DFT results

Formula, Space group, Method, Result
monoclinic NiLiF2, C2/m, r2SCAN+U, E_form -2.1 eV/atom
tetragonal MnCuTlS2, I-4m2, r2SCAN, "m*_DOS,e 0.40 mₑ; effective electron mass mn* in the direction of lowest mass 0.31 mₑ; m*e along the heaviest axis 0.82 mₑ; CB to CB+1 separation ΔE at the CBM k-point 0.26 eV; hole DOS mass 3.82 mₑ; hole effective mass in the lightest direction 1.14 mₑ"